Computed values

[DD-RSH-CAM] alpha-germanium telluride, Cl replacing Te (remark: further charges may be stable): donor level (+1/0) above Ev = 0.56 eV, donor level (+1/0) below Ec = 0.00 eV
[PBE0] c-indium oxide, F at an interstitial site neighboring Si replacing In (remark: the host may rearrange around Si_In–F_i(+1); Si_In–F_i(0) is lower with its parts further apart; Si_In–F_i can rearrange into a lower defect): donor level (+1/0) above Ev = 1.85 eV
[r2SCAN with HSE06 band edges] AgCu2SbS4 (I-42m), Sb vacancy (remark: further charges may be stable): donor level (+1/0) above Ev = 0.67 eV, donor level (+1/0) below Ec = 0.04 eV
[DFT-r2SCAN] silicon, substitutional Sn dopant neighboring a substitutional N dopant: donor level (+1/0) above Ev = 0.42 eV, acceptor level (0/-1) above Ev = 0.71 eV